An O atom (bonded to 1 In, 1 Ga and 2 Zn at 1.90 to 2.17 Å) (the lower in coupling of 2 such) in amorphous form of InGaZnO$_4$ (defect-free, quenched sample 5) was studied in HSE06 on r2SCAN geometries (remark: such values missed their lab check; a learned potential made the glass), where its quadrupole coupling C_Q of ¹⁷O equals -3.10 MHz.
An O atom (bonded to 4 Zn at 1.90 to 2.03 Å) in amorphous In-Zn mixed oxide with a molar In-to-Zn ratio of 1:5 (defect-free, quenched sample 1) was studied in r2SCAN with semicore states (remark: such values missed their lab check; a learned potential made the glass), where its quadrupole coupling C_Q of ¹⁷O equals -1.16 MHz.
Within LAK on r2SCAN geometries, an O atom (bonded to 1 In, 1 Ga and 1 Zn; 3.47 Å from the defect) at interstitial H (charge +1; as a hydroxyl; nearest metals Zn at 2.5 Å, In at 2.6 Å, In at 2.9 Å, In at 3.1 Å and Ga at 3.2 Å) in amorphous mixed oxide of indium, gallium and zinc in the atomic proportions 4:2:3 (remark: such values missed their lab check; a learned potential made the glass) is found to have a quadrupole coupling C_Q of ¹⁷O of 4.31 MHz.
An O atom (bonded to 2 In and 1 Ga at 1.94 to 2.13 Å) in amorphous In-Ga mixed oxide with a molar In-to-Ga ratio of 1:2 (defect-free, quenched sample 1) was studied in r²SCAN (remark: such values missed their lab check; a learned potential made the glass), where its quadrupole coupling C_Q of ¹⁷O equals 5.14 MHz and its field-gradient asymmetry η equals 0.73.
An O atom (bonded to 1 In and 2 Ga; 2.61 Å from the defect) at an O vacancy (charge 0; the missing O was bonded to 3 Ga; nearest metals Ga at 1.5 Å, Ga at 1.8 Å, Ga at 2.1 Å, Ga at 3.2 Å and Ga at 3.5 Å) in amorphous In-Ga mixed oxide with a molar In-to-Ga ratio of 1:5 was studied in r²SCAN (remark: such values missed their lab check; a learned potential made the glass), where its quadrupole coupling C_Q of ¹⁷O equals 5.01 MHz and its field-gradient asymmetry η equals 0.76.
An O atom (neighbours Zn at 1.88 Å (which has 3 O), Zn at 1.94 Å (4 O), In at 2.03 Å (6 O); 3.02 Å from the defect) at an O vacancy (charge 0; the missing O was bonded to 1 In and 3 Zn; nearest metals Zn at 1.5 Å, Zn at 1.6 Å, In at 2.0 Å, Zn at 3.1 Å and Ga at 3.6 Å) in amorphous mixed oxide of indium, gallium and zinc in the atomic proportions 2:1:2 was studied in LAK on r2SCAN geometries (remark: such values missed their lab check; a learned potential made the glass), where its quadrupole coupling C_Q of ¹⁷O equals 4.12 MHz and its field-gradient asymmetry η equals 0.68.
Within LAK on r2SCAN geometries, an O atom (bonded to 3 In and 1 Ga; 2.96 Å from the defect) at interstitial H (charge -1; as H on metal; nearest metals In at 1.8 Å, Ga at 2.2 Å, Ga at 2.7 Å, Zn at 3.1 Å and In at 3.1 Å) in amorphous In-Ga-Zn oxide (In:Ga:Zn = 1:2:1) (remark: such values missed their lab check; a learned potential made the glass; usually not the lowest form at this charge; the sign means little, as η is near 1) is found to have a quadrupole coupling C_Q of ¹⁷O of -2.93 MHz.
Within LAK on r2SCAN geometries, an O atom (bonded to 4 In; 3.60 Å from the defect) at interstitial H (charge +1; as a hydroxyl; nearest metals Zn at 2.5 Å, In at 2.7 Å, In at 2.8 Å, In at 3.2 Å and In at 3.2 Å) in amorphous In-Ga-Zn oxide (In:Ga:Zn = 2:1:1) (remark: such values missed their lab check; a learned potential made the glass) is found to have a quadrupole coupling C_Q of ¹⁷O of -2.25 MHz.